First-principles data

| Crystal | Space group | Case | Functional | Remark | Defect formation energy [eV] |
|---|---|---|---|---|---|
| tetragonal Ca1 N4 Si2 Zn1 | #82 | neutral calcium monovacancy, 40-atom cell, from the pure elements | DFT-r2SCAN | - | 6.60 |
| monoclinic Au1 Bi1 O2 | #12 | neutral gold monovacancy (site 2 of 2), 32-atom cell, from the pure elements | DFT-PBEsol | - | 0.57 |
| monoclinic Al1 As6 Ga4 In1 | #6 | neutral gallium on the aluminum site, 48-atom cell, from the pure elements | DFT-r2SCAN | - | 0.34 |
| BaMgAl2Si | Imm2 | neutral Mg-on-Al antisite (4-fold site), 25-atom cell, from the pure elements | r²SCAN+D3(BJ)-ATM | - | -0.11 |
| monoclinic In2 P1 Sb1 | #6 | neutral phosphorus monovacancy (site 2 of 3), 24-atom cell, from the pure elements | r²SCAN+rVV10 | - | 2.57 |
| tetragonal Co1 Cu2 Zr1 | #139 | neutral interstitial boron atom, 36-atom cell, from the pure elements | DFT-r2SCAN | - | 0.55 |
| cubic Ca6 O1 Sn2 | #225 | neutral tin monovacancy, 36-atom cell, from the pure elements | DFT-r2SCAN | doubtful | 4.04 |
| Ni3Zn4 | P63/m | neutral Ni vacancy, 28-atom cell, Ni-rich | DFT-r2SCAN | - | 0.99 |